ordered InTe0.5Se0.5 in P6_3mc by rev-vdW-DF2 → elastic constant C44 7.50 GPa, Poisson's ratio (Hill average) 0.275
MgSe5Sn4 in I4/m by MACE-MPA-0 (machine-learned potential) → elastic constant C44 8.88 GPa, Poisson's ratio (Hill average) 0.310
As2CaPd2Sc in P-3m1 by PET-OMat-S (machine-learned potential) → elastic constant C44 26.79 GPa, Poisson's ratio (Hill average) 0.345, longitudinal speed of sound in a polycrystal 4.316 km/s, transverse speed of sound in a polycrystal 2.100 km/s, elastic Debye temperature 261.0 K
CrV7 in I4/mmm by MACE-MPA-0 (machine-learned potential) → elastic constant C44 21.92 GPa, Poisson's ratio (Hill average) 0.413, longitudinal speed of sound in a polycrystal 6.309 km/s, transverse speed of sound in a polycrystal 2.433 km/s, elastic Debye temperature 349.2 K
CsAg2TlSe2 in P-3m1 by DFT-PBEsol → elastic constant C44 15.26 GPa, Poisson's ratio (Hill average) 0.309, longitudinal speed of sound in a polycrystal 2.878 km/s, transverse speed of sound in a polycrystal 1.513 km/s, elastic Debye temperature 166.2 K
RuPt3GeSi3 in R3 by MACE-MPA-0 (machine-learned potential) → elastic constant C44 17.03 GPa, Poisson's ratio (Hill average) 0.432, longitudinal speed of sound in a polycrystal 4.075 km/s, transverse speed of sound in a polycrystal 1.406 km/s, elastic Debye temperature 195.7 K
CdMg4Pd3 in R-3m by PET-MAD-S 1.6 (machine-learned potential) → elastic constant C44 25.20 GPa, Poisson's ratio (Hill average) 0.347, longitudinal speed of sound in a polycrystal 4.272 km/s, transverse speed of sound in a polycrystal 2.066 km/s, elastic Debye temperature 270.4 K
CuK5O2Pt in P4/mmm by MACE-MPA-0 (machine-learned potential) → elastic constant C44 8.11 GPa, Poisson's ratio (Hill average) 0.256, longitudinal speed of sound in a polycrystal 3.382 km/s, transverse speed of sound in a polycrystal 1.936 km/s, elastic Debye temperature 205.4 K
V2CoAuNi8 in P-4m2 by MACE-MPA-0 (machine-learned potential) → elastic constant C44 106.6 GPa, Poisson's ratio (Hill average) 0.304, longitudinal speed of sound in a polycrystal 5.963 km/s, transverse speed of sound in a polycrystal 3.165 km/s, elastic Debye temperature 459.7 K
rock-salt LaS in Fm-3m by DFT-r2SCAN → elastic constant C44 24.70 GPa, Poisson's ratio (Hill average) 0.285, longitudinal speed of sound in a polycrystal 5.037 km/s, transverse speed of sound in a polycrystal 2.761 km/s, elastic Debye temperature 311.3 K; vs measured: Debye temperature = 276 K (NaCl type, calorimetric, from specific heat at helium temperatures)
CaRhPtSi2 in I-4m2 by SevenNet-l3i5 (machine-learned potential) → elastic constant C44 42.40 GPa, Poisson's ratio (Hill average) 0.356, longitudinal speed of sound in a polycrystal 4.761 km/s, transverse speed of sound in a polycrystal 2.251 km/s, elastic Debye temperature 291.7 K
LaPt in P6_3/mmc by PET-OMat-S (machine-learned potential) → elastic constant C44 29.01 GPa, Poisson's ratio (Hill average) 0.355, longitudinal speed of sound in a polycrystal 3.358 km/s, transverse speed of sound in a polycrystal 1.591 km/s, elastic Debye temperature 177.6 K
Ba2BrInO3 in P4/nmm by MACE-MPA-0 (machine-learned potential) → elastic constant C44 25.37 GPa, Poisson's ratio (Hill average) 0.246, longitudinal speed of sound in a polycrystal 3.635 km/s, transverse speed of sound in a polycrystal 2.110 km/s, elastic Debye temperature 251.6 K
β-cristobalite-type germania in I-42d by MACE-MPA-0 (machine-learned potential) → elastic constant C44 18.33 GPa, Poisson's ratio (Hill average) 0.204, longitudinal speed of sound in a polycrystal 3.926 km/s, transverse speed of sound in a polycrystal 2.395 km/s, elastic Debye temperature 305.7 K; vs measured: GeO2 (amorphous, vitreous): Poisson's ratio = 0.197 (298 K); GeO2 (rutile, P42/mnm): longitudinal speed of sound = 8.56 km/s (298 K), transverse speed of sound = 4.85 km/s (polycrystal); GeO2 (tetragonal, P42/mnm): Debye temperature = 870 K
AgF6NaZn2 in P4/mmm by PET-MAD-S 1.6 (machine-learned potential) → elastic constant C44 23.99 GPa, Poisson's ratio (Hill average) 0.342, longitudinal speed of sound in a polycrystal 5.162 km/s, transverse speed of sound in a polycrystal 2.529 km/s, elastic Debye temperature 363.5 K
SrB2PtO6 in R-3 by SevenNet-0 (machine-learned potential) → elastic constant C44 36.81 GPa, Poisson's ratio (Hill average) 0.326, longitudinal speed of sound in a polycrystal 5.378 km/s, transverse speed of sound in a polycrystal 2.735 km/s, elastic Debye temperature 399.6 K
Ir4MgTi2Zn in I4/mmm by PET-MAD-S 1.6 (machine-learned potential) → elastic constant C44 103.3 GPa, Poisson's ratio (Hill average) 0.312, longitudinal speed of sound in a polycrystal 4.850 km/s, transverse speed of sound in a polycrystal 2.534 km/s, elastic Debye temperature 347.4 K
CdTa2 in I4/mmm by SOGGA → elastic constant C44 102.3 GPa
Hf2PtNiGe2 in R3m by MACE-MPA-0 (machine-learned potential) → elastic constant C44 58.07 GPa, Poisson's ratio (Hill average) 0.330, longitudinal speed of sound in a polycrystal 4.590 km/s, transverse speed of sound in a polycrystal 2.313 km/s, elastic Debye temperature 293.4 K
As3Pd4Sr2 in I-4m2 by PET-OMat-S (machine-learned potential) → elastic constant C44 25.81 GPa, Poisson's ratio (Hill average) 0.353, longitudinal speed of sound in a polycrystal 4.022 km/s, transverse speed of sound in a polycrystal 1.919 km/s, elastic Debye temperature 231.9 K
GeMgZn in P6_3/mmc by DFT-r2SCAN → elastic constant C44 9.75 GPa, Poisson's ratio (Hill average) 0.338, longitudinal speed of sound in a polycrystal 4.368 km/s, transverse speed of sound in a polycrystal 2.161 km/s, elastic Debye temperature 272.4 K
AgAuCe2Si2 in P3m1 by MACE-MPA-0 (machine-learned potential) → elastic constant C44 39.81 GPa, Poisson's ratio (Hill average) 0.268, longitudinal speed of sound in a polycrystal 3.868 km/s, transverse speed of sound in a polycrystal 2.179 km/s, elastic Debye temperature 256.9 K
AlMg3Pt4 in I4/mmm by SevenNet-0 (machine-learned potential) → elastic constant C44 51.47 GPa, Poisson's ratio (Hill average) 0.395, longitudinal speed of sound in a polycrystal 3.928 km/s, transverse speed of sound in a polycrystal 1.637 km/s, elastic Debye temperature 220.7 K
CdBi2O6 in P-31m by PET-OMat-S (machine-learned potential) → elastic constant C44 27.70 GPa, Poisson's ratio (Hill average) 0.329, longitudinal speed of sound in a polycrystal 4.179 km/s, transverse speed of sound in a polycrystal 2.112 km/s, elastic Debye temperature 286.2 K
Al3Se2 in R-3m by MACE-MPA-0 (machine-learned potential) → elastic constant C44 23.55 GPa, Poisson's ratio (Hill average) 0.290, longitudinal speed of sound in a polycrystal 4.422 km/s, transverse speed of sound in a polycrystal 2.405 km/s, elastic Debye temperature 294.7 K
Li2SnF6 in R3 by PET-MAD-S 1.6 (machine-learned potential) → elastic constant C44 20.82 GPa, Poisson's ratio (Hill average) 0.239, longitudinal speed of sound in a polycrystal 4.211 km/s, transverse speed of sound in a polycrystal 2.466 km/s, elastic Debye temperature 358.2 K
PtW8 in I4/mmm by SevenNet-l3i5 (machine-learned potential) → elastic constant C44 104.0 GPa, Poisson's ratio (Hill average) 0.374, longitudinal speed of sound in a polycrystal 4.574 km/s, transverse speed of sound in a polycrystal 2.050 km/s, elastic Debye temperature 271.7 K
SmSeF in P4/nmm by SevenNet-l3i5 (machine-learned potential) → elastic constant C44 41.84 GPa, Poisson's ratio (Hill average) 0.310, longitudinal speed of sound in a polycrystal 4.559 km/s, transverse speed of sound in a polycrystal 2.393 km/s, elastic Debye temperature 298.0 K
Bi2STeH2 in P-3m1 by SevenNet-l3i5 (machine-learned potential) → elastic constant C44 34.88 GPa, Poisson's ratio (Hill average) 0.355, longitudinal speed of sound in a polycrystal 3.733 km/s, transverse speed of sound in a polycrystal 1.768 km/s, elastic Debye temperature 221.9 K
TiP in Fm-3m by DFT-PBEsol → elastic constant C44 55.97 GPa, Poisson's ratio (Hill average) 0.256, longitudinal speed of sound in a polycrystal 7.761 km/s, transverse speed of sound in a polycrystal 4.443 km/s, elastic Debye temperature 596.2 K
Ba3CoLa6Ru2 in P-31m by MACE-MPA-0 (machine-learned potential) → elastic constant C44 8.30 GPa, Poisson's ratio (Hill average) 0.317, longitudinal speed of sound in a polycrystal 2.546 km/s, transverse speed of sound in a polycrystal 1.317 km/s, elastic Debye temperature 130.0 K
AlGaN7Sc5 in R3m by PET-OMat-S (machine-learned potential) → elastic constant C44 117.4 GPa, Poisson's ratio (Hill average) 0.228, longitudinal speed of sound in a polycrystal 8.972 km/s, transverse speed of sound in a polycrystal 5.325 km/s, elastic Debye temperature 793.1 K